| Formula | Space group | observed | Method | Remark | Formation energy from the elements [eV per atom] |
|---|---|---|---|---|---|
| cubic Mo2 Ru1 W1 | Fm-3m | - | DFT (PBEsol) | - | 0.20 |
| trigonal Ir1 Mo1 | P-3m1 | - | SevenNet-0 (machine-learned potential) | - | -0.07 |
| tetragonal S4 Sn1 Ti1 | I-4 | - | PET-OMAD-S (machine-learned potential) | - | -0.67 |
| TiAlCu2 | P4mm | - | DFT (PBEsol) | - | -0.21 |
| cubic La1 Lu3 S4 | Pm-3m | - | PET-OMat-S (machine-learned potential) | - | -1.87 |
| trigonal Ag1 Rh2 Ru1 | P3m1 | - | DFT (r2SCAN) | - | 0.22 |
| tetragonal Bi1 Sr2 | I4/mmm | - | DFT (r2SCAN) | - | -0.94 |
| VNb2CN2 | P-6m2 | - | DFT (r2SCAN) | - | -0.92 |
| NiAs-type NiSb | - | formation enthalpy = -66.2 kJ/mol (NiAs type, 298 K) | DFT (PBEsol) | - | -0.31 |
| cubic ordered Hf$_{0.25}$Zr$_{0.75}$C | Pm-3m | - | DFT (PBE) | - | -0.95 |
| rhombohedral Ag2 Sn1 | R-3m | - | DFT (r2SCAN) | - | 0.12 |
| trigonal F1 Li2 | P-3m1 | - | DFT (r2SCAN) | - | -1.99 |
| cubic ordered Mg$_{2}$Sn$_{0.25}$Si$_{0.75}$ | Pm-3m | - | DFT (PBEsol) | - | -0.16 |
| orthorhombic Mo1 N2 V1 | Imm2 | - | DFT (PBE) | - | -0.80 |
| TiNb3 | P4/mmm | - | PET-MAD-S 1.6 (machine-learned potential) | - | 0.03 |
| NaAlSi | P4/nmm | - | PET-OMAD-S (machine-learned potential) | - | -0.09 |
| cubic Nb1 Ti1 | Pm-3m | - | MACE-MPA-0 (machine-learned potential) | - | 0.08 |
| rhombohedral C1 Nb1 Zr1 | R3m | - | r2SCAN+SOC | doubtful: it includes the strain energy of another functional's geometry | -0.63 |
| tetragonal Al1 Ga2 N4 Sc1 | P-42m | - | PET-OMat-S (machine-learned potential) | - | -0.96 |
| cubic ordered AlSb$_{0.75}$P$_{0.25}$ | P-43m | - | DFT (r2SCAN) | doubtful: it includes the strain energy of another functional's geometry | -0.35 |
| InGaP2 | P3m1 | - | DFT (PBE) | - | -0.29 |
| tetragonal Al3 As2 Ga1 N2 | P-4m2 | - | WC | - | -0.43 |
| trigonal Al2 As2 La1 | P-3m1 | - | DFT (PBEsol) | - | -0.57 |
| cubic Ge3 Hf4 Ni4 Sn1 | P-43m | - | DFT (PBEsol) | - | -0.76 |